compound & symmetry & case & functional & remark & activation energy of diffusion at a fixed vacancy concentration [eV] \\
\hline
pentatitanium trisilicide & P6$_3$/mcm, No. 193 & La diffusing by the vacancy mechanism, substitutional on the Ti site, paired with V_Ti & RPBE on r²SCAN geometries & the same calculation in r2SCAN missed its lab check; an upper bound & 2.29 \\
zirconium nitride & Fm-3m, No. 225 & Be diffusing by the vacancy mechanism, substitutional on the N site, paired with V_N & r²SCAN & this method missed its lab check & 3.38 \\
OsAl & Pm-3m, No. 221 & Ir diffusing by the vacancy mechanism, substitutional on the Al site, paired with V_Al & r²SCAN & this method missed its lab check; an upper bound & 3.74 \\
tantalum diboride & P6/mmm, No. 191 & Li diffusing by the vacancy mechanism, substitutional on the Ta site, paired with V_Ta & optB86b-vdW on r²SCAN geometries & the same calculation in r2SCAN missed its lab check & 6.01 \\
titanium silicon carbide & P6$_3$/mmc, No. 194 & Mg diffusing by the vacancy mechanism, substitutional on the Si site, paired with V_Si & PBEsol on r²SCAN geometries & the same calculation in r2SCAN missed its lab check & 1.13 \\
MoP & P-6m2 & Ga migration by the vacancy mechanism, on P's site, paired with a vacancy of P & RPBE on r²SCAN geometries & the same calculation in r2SCAN missed its lab check & 1.81 \\
iridium monosilicide & Pnma, No. 62 & Be diffusing by the vacancy mechanism, Si-site species + V_Si pair, cell setting with b < a < c & optB86b-vdW on r²SCAN geometries & the same calculation in r2SCAN missed its lab check & 0.69 \\
NiSi2 & Fm-3m & Na migration by the vacancy mechanism, on Si's site, paired with a vacancy of Si & r²SCAN & this method missed its lab check & 1.42 \\